DFT results

SCAN gives gallium monophosphide in #123 a density of states within about 0.2 eV of the Fermi level of 0.464 states/eV per atom and a mean Fermi velocity of 12.10 10⁵ m/s.
PET-OMat-S (machine-learned potential) predicts that elemental silicon in #12 (biaxial ε∥ = +0.8%, (001) plane) has an energy relative to the unstrained cell of 1.300 meV/atom and a mean in-plane stress, positive in tension of 1.201 GPa.
GGA-PBEsol predicts that an ultrathin sheet of moly disulfide (strained +1% along both in-plane axes) has a lowest optical phonon at the zone centre (negative if imaginary) of 282.2 cm⁻¹.
GGA-PBEsol gives Ag₂Cu₃PdSn₂ in #6 a formation energy of -0.10 eV per atom.
GGA-PBE gives MgZnO₂ in #160 (biaxial ε∥ = +1.5%, (0001) plane) a lowest optical phonon at the zone centre (negative if imaginary) of 123.4 cm⁻¹ and a mean electronic relative permittivity of 3.884.
SCAN predicts that La₂YScO₆ in #156 has a volume of 14.3 Å³ per atom.
In experiments on SrTiO3 (Pm-3m), the formation enthalpy is -3.4839 eV/atom (298 K). GGA-PBEsol predicts that SrTiO3 in P63/mmc (remark: doubtful: it includes the strain energy of another functional's geometry) has a formation energy of -3.18 eV per atom.
GGA-PBE gives GaAl3O6 in Cm a mean electron effective mass of 0.33 electron masses.